We ran r²SCAN with HSE06 band edges on an O vacancy in orthorhombic CaGe₂O₅ (4f site at (0, 0.5, 0.29), at the chemical potential limit giving the lowest defect formation energy) (remark: further charges may be stable) and found that its energy of defect formation with the Fermi level at the gap centre is -0.12 eV. We ran r2SCAN on the (011̄2) Al₃CoTa₂ surface in No. 166 (outermost layer 2 Al, subsurface Ta) and found that its E_vac − E_F is 4.6 eV. We ran r²SCAN+rVV10 on the (001) CdSbTl surface in No. 62 (outermost layer Tl, subsurface CdSb) and found that its perpendicular relaxation of the outermost thallium atoms away from the slab's central plane is 0.28 Å. We ran r²SCAN+rVV10 with HSE06 band edges on a P-on-S substitution in ottemannite S₃Sn₂ (4c site (0.02, 0.25, 0.39), most favorable growth conditions for this defect) (remark: further charges may be stable) and found that its energy of defect formation with the Fermi level at the gap centre is 0.79 eV. When a F-on-S substitution in AsInS₄ in No. 82 is calculated with HSE06 (remark: further charges may be stable), the charge-state transition level (+/−) referenced to the VBM is 1.50 eV and the charge-state transition level (+/−) under the CBM is 1.43 eV. When the (110) CuGaSeTe surface in No. 24 (outermost layer CuGaTe₂, subsurface CuGaSe₂ and, on the other side, outermost layer CuGaSe₂, subsurface CuGaTe₂) is calculated with r²SCAN+rVV10, the averaged surface energy E_surf is 0.50 J m⁻² and the average tensile surface stress (τ_11 + τ_22)/2 is 0.5 N/m. We ran r2SCAN on a neutral Ca vacancy in CaLa5N6 in C2/m (Ca-rich) and found that its formation energy before relaxation is 6.62 eV and its change in total magnetic moment is 3.8 μ_B. When a Cu-on-Zn antisite in Cu₂O₁₄Sr₉Zn₄ in No. 12 (atomic position 4i: 0.4, 0, 0.46) is calculated with HSE06 (remark: further charges may be stable), the charge-state transition level (0/−) referenced to the VBM is 2.21 eV and the charge-state transition level (0/−) under the CBM is 1.42 eV. We ran HSE06 on the (0001) CdI2-type Se₂Sn surface (outermost layer Se, subsurface Sn, from the bulk band edges) and found that its ionization potential is 6.5 eV. When the (110) tetragonal Ruddlesden-Popper Hf₂O₇Sr₃ surface in No. 139 (outermost layer half a plane of O, subsurface Sr₃Hf₂O₃, from the bulk band edges) is calculated with r2SCAN, the ionization potential is 6.0 eV. When the (101̄1) Mg₃Rh₄Sb surface in No. 166 (outermost layer half a plane of Mg, subsurface Rh, Mg, Rh and Sb) is calculated with r2SCAN, the surface energy per unit area is 1.9 J m⁻². When the (101̄) AgCa₅O₆ surface in No. 12 (outermost layer O, subsurface Ca₅AgO₄, from the bulk band edges) is calculated with HSE06, the ionization potential is 4.9 eV. When Zn on Cu's site in kesterite Cu2ZnSnSe4 in I-4 (site 2a at 0 0 0) is calculated with HSE06, the charge-state transition level (+/0) referenced to the VBM is 0.99 eV and the charge-state transition level (+/0) under the CBM is 0.00 eV. We ran r2SCAN on a random solid solution of Hf₀.₈₇₅Zr₀.₁₂₅SiO₄ in No. 141 and found that its average Hf–O bond length is 2.19 Å and its average Zr–O bond length is 2.20 Å. When an O vacancy in cubic O₈W₂Zr in No. 198 (4a position with (x, y, z) = (0.48, 0.48, 0.48)) is calculated with r²SCAN with HSE06 band edges (remark: further charges may be stable), the charge-state transition level (2+/+) referenced to the VBM is 3.32 eV and the charge-state transition level (2+/+) under the CBM is 1.86 eV. When a random solid solution of Cr₀.₇₅V₂.₂₅Ge in No. 223 is calculated with r2SCAN, the average magnitude of the local V spin moment (atomic spheres) is 0.24 μ_B and the average magnitude of the local Cr spin moment (atomic spheres) is 1.02 μ_B. We ran r²SCAN+rVV10 on the (010) PS₄Sc surface in No. 2 (outermost layer S, subsurface S and P, from the bulk band edges) and found that its CBM depth below vacuum is 4.8 eV. We ran r²SCAN with HSE06 band edges on Si on Al's site in monoclinic AlNbO4 in C2/m (remark: further charges may be stable) and found that its number of unpaired electrons in the +1 charge state is 0.00 and its number of unpaired electrons in the 0 charge state is 1. We ran r2SCAN on the (100) AgHfO₅P surface in No. 15 (outermost layer O, subsurface O and AgHfOP, from the bulk band edges) and found that its CBM depth below vacuum is 3.1 eV. We ran HSE06 on a random solid solution of Bi₁.₈₆₇B₀.₁₃₃Te₃ in No. 166 (remark: The cell didn't keep the structure that is given, since its atoms moved up to 1.2 Å from their sites, so its values are those of a distorted form) and found that its energy gap E_g from the VBM to the CB valley at k ≈ (0, 0.09, 0.27) is 1.28 eV and its energy gap E_g from the VBM to the CB valley at k ≈ (0.13, 0, 1.33) is 1.36 eV. When the (201̄) B₃₆CSc₂Si₉ surface in No. 8 (outermost layer 2 Sc, subsurface Si, from the bulk band edges) is calculated with r2SCAN, the ionization potential is 4.9 eV. When the (111) L12 Ag₃Mg surface (outermost layer Ag3Mg, subsurface Ag3Mg) is calculated with r2SCAN, the surface energy per unit area is 0.9 J m⁻². When an indium–oxygen divacancy (V_In–V_O) in c-In₂O₃ is calculated with PBE0 (remark: the host may rearrange around v_In–v_O(+2)), the charge-state transition level (2+/−) referenced to the VBM is 1.87 eV. When a Ba-on-Au substitution in AuK₅P₂ in No. 194 is calculated with HSE06 (remark: further charges may be stable), the charge-state transition level (+/0) referenced to the VBM is 1.19 eV and the charge-state transition level (+/0) under the CBM is 0.04 eV. We ran r²SCAN with HSE06 band edges on a P vacancy in CdMgP₄Si₂ in No. 82 and found that its number of unpaired electrons in the +3 charge state is 0.00, its number of unpaired electrons in the +2 charge state is 1, its number of unpaired electrons in the +1 charge state is 0.00, its number of unpaired electrons in the 0 charge state is 1 and its number of unpaired electrons in the -1 charge state is 0.00. When interstitial H in SrSF in Cmce is calculated with DD-RSH-CAM, the charge-state transition level (+/−) referenced to the VBM is 1.23 eV and the charge-state transition level (+/−) under the CBM is 2.67 eV. When the (114) surface of GdBi2O4Cl in P4/mmm (ending in BiO2 over GdCl, from the bulk band edges) is calculated with HSE06, the ionization potential is 6.1 eV. We ran r²SCAN+rVV10 with HSE06 band edges on a S self-interstitial in HfS₃Sn in No. 62 (remark: further charges may be stable) and found that its E_ZPL (hole capture, initial charge -2) is 0.98 eV, its structural relaxation energy after a defect of charge -2 captures a hole is 0.43 eV, its mean energy of the phonons coupled to hole capture by a centre of charge -2 is 23 meV, its Huang–Rhys factor (lower bound) for hole capture in the -2 charge state is 18.8, its classical barrier for nonradiative hole capture in charge state -2 is 0.17 eV and its emission peak energy for radiative hole capture in charge state -2 is 0.55 eV. We ran HSE06 on a H–H defect pair (Hᵢ–Hᵢ) in zinc blende GeSi in No. 216 (alloy with ordered site occupancy) and found that its binding energy (positive = bound) for (Hᵢ-Hᵢ)⁰ formed from Hᵢ⁻ + Hᵢ⁺ is 1.90 eV. When a Bi-on-Pb substitution in O₇PbTi₃ in No. 11 is calculated with r²SCAN with HSE06 band edges (remark: further charges may be stable), the number of unpaired electrons in the +1 charge state is 0.00 and the number of unpaired electrons in the 0 charge state is 1. When a random solid solution of CuAl₀.₂₃₃Sc₀.₇₆₇O₂ in No. 166 is calculated with r2SCAN, the average volume per atom is 12 Å³/atom. When the (100) FLiN₈Si₄Sr₄ surface in No. 104 (outermost layer SrSi, subsurface N, from the bulk band edges) is calculated with r2SCAN, the CBM depth below vacuum is 0.2 eV.